[DFT (PBEsol)] AgMg (space group R-3m, #166) (remark: doubtful): total energy with respect to the P3m1 structure = -53.52 meV/atom